Simulation summary

With r2SCAN, we obtain for ScCoBN (P4/nmm) an interband ε2 (0.5 eV) of 13, an interband ε2 (0.75 eV) of 19, an interband ε2 (1 eV) of 27, an interband ε2 (1.25 eV) of 20, an interband ε2 (1.5 eV) of 20 and an interband ε2 (2 eV) of 14. Calculations on C40 vanadium digermanide with r2SCAN yield an interband ε2 (3 eV) of 20 and an interband ε2 (5 eV) of 24. Calculations on NbPt$_5$ (Cmmm) with r2SCAN yield an interband ε2 (3 eV) of 24 and an interband ε2 (5 eV) of 7.2. With r2SCAN, we obtain for CaHfNi$_2$Al$_4$ (Amm2) an interband ε2 (3 eV) of 13 and an interband ε2 (5 eV) of 8.9. With r2SCAN, we obtain for Sc2Ru12P7 (P-6) an interband ε2 (0.5 eV) of 38, an interband ε2 (0.75 eV) of 40, an interband ε2 (1 eV) of 30, an interband ε2 (1.25 eV) of 32, an interband ε2 (1.5 eV) of 30 and an interband ε2 (2 eV) of 25. Calculations on HfPdSb (Pnma) with r2SCAN yield an interband ε2 (3 eV) of 16 and an interband ε2 (5 eV) of 8.8. Calculations on AgCu$_2$SbTe$_4$ (I$\bar{4}$2m) with r2SCAN+rVV10 yield an interband ε2 (0.5 eV) of 25, an interband ε2 (0.75 eV) of 27, an interband ε2 (1 eV) of 13, an interband ε2 (1.25 eV) of 7.3, an interband ε2 (1.5 eV) of 5.7 and an interband ε2 (2 eV) of 14. With r2SCAN, we obtain for Y3SiS2 (Immm) an interband ε2 (0.5 eV) of 9.1, an interband ε2 (0.75 eV) of 3.6, an interband ε2 (1 eV) of 3.5, an interband ε2 (1.25 eV) of 3.9, an interband ε2 (1.5 eV) of 3.9 and an interband ε2 (2 eV) of 7.3. Calculations on Hf$_2$Cu$_2$Be$_{15}$ (R$\bar{3}$m) with r2SCAN yield an interband ε2 (0.5 eV) of 54, an interband ε2 (0.75 eV) of 45, an interband ε2 (1 eV) of 37, an interband ε2 (1.25 eV) of 30, an interband ε2 (1.5 eV) of 23 and an interband ε2 (2 eV) of 15. Calculations on Zr$_4$RhGe (I422) with r2SCAN yield an interband ε2 (3 eV) of 14 and an interband ε2 (5 eV) of 9.9. Calculations on HfPdPtAl (F$\bar{4}$3m) with r2SCAN yield an interband ε2 (0.5 eV) of 42, an interband ε2 (0.75 eV) of 34, an interband ε2 (1 eV) of 51, an interband ε2 (1.25 eV) of 25, an interband ε2 (1.5 eV) of 14 and an interband ε2 (2 eV) of 6.5. With r2SCAN, we obtain for BaPdAg$_2$ (Cmcm) an interband ε2 (3 eV) of 8.4 and an interband ε2 (5 eV) of 4.1. Calculations on Sc$_4$RhAl$_{12}$ (Im$\bar{3}$m) with r2SCAN yield an interband ε2 (3 eV) of 16 and an interband ε2 (5 eV) of 10. With r2SCAN, we obtain for Nb6Mo5Ga (Immm) an interband ε2 (3 eV) of 22 and an interband ε2 (5 eV) of 16. Calculations on Y$_3$Mg$_2$Pd$_3$ (P6$_3$/mcm) with r2SCAN yield an interband ε2 (3 eV) of 9.4 and an interband ε2 (5 eV) of 5.4. With r2SCAN, we obtain for ordered Ba$_{0.5}$Ca$_{0.5}$Cu (Amm2) an interband ε2 (3 eV) of 5.7 and an interband ε2 (5 eV) of 2.9. With r2SCAN, we obtain for Ca$_4$PtAu (C2/c) an interband ε2 (0.5 eV) of 67, an interband ε2 (0.75 eV) of 51, an interband ε2 (1 eV) of 35, an interband ε2 (1.25 eV) of 23, an interband ε2 (1.5 eV) of 17 and an interband ε2 (2 eV) of 8.8. With r2SCAN, we obtain for Mn$_2$Pd$_3$ (I4/mmm) an interband ε2 (3 eV) of 15 and an interband ε2 (5 eV) of 5.3. With r2SCAN, we obtain for Ca4Cd3In (I4/mmm) an interband ε2 (3 eV) of 6.1 and an interband ε2 (5 eV) of 3.0. With r2SCAN, we obtain for Sr3Ag7Zn2 (R-3m) an interband ε2 (0.5 eV) of 138, an interband ε2 (0.75 eV) of 74, an interband ε2 (1 eV) of 41, an interband ε2 (1.25 eV) of 24, an interband ε2 (1.5 eV) of 15 and an interband ε2 (2 eV) of 8.4. With r2SCAN, we obtain for Fe4CoGa2 (R-3m) an interband ε2 (0.5 eV) of 43, an interband ε2 (0.75 eV) of 27, an interband ε2 (1 eV) of 17, an interband ε2 (1.25 eV) of 15, an interband ε2 (1.5 eV) of 17 and an interband ε2 (2 eV) of 17. With r2SCAN, we obtain for Pd$_3$Zn$_5$ (Cmmm) an interband ε2 (3 eV) of 9.2 and an interband ε2 (5 eV) of 7.1. Calculations on PdAuTe$_4$ (C2/m) with r2SCAN+rVV10 yield an interband ε2 (3 eV) of 6.7 and an interband ε2 (5 eV) of 4.0. Calculations on MnRuAl$_2$ (P4/mmm) with r2SCAN yield an interband ε2 (3 eV) of 15 and an interband ε2 (5 eV) of 6.6.